rock-salt lead monoselenide(110) slab (Fm-3m, cubic), 10.7-Å-thick slab by PET-MAD-S 1.6 (machine-learned potential) -> specific surface energy 0.48 J m⁻²
scheelite-type lutetium vanadate, neutral missing vanadium atom, relative to the pure elements, supercell of 24 atoms by DFT (PBE) -> energy of formation 15.40 eV
rock-salt AlAs (Fm-3m), neutral As-on-Al antisite, 54-atom cell by LAK -> mean density of states in a window of roughly ±0.4 eV centred on EF 0.324 states/eV per atom
TiTaSi4 (F222), Mo substituting for Ti, 1 in 6 by vdW-DF-cx -> mean density of states in a window of roughly ±0.4 eV centred on EF 0.317 states/eV per atom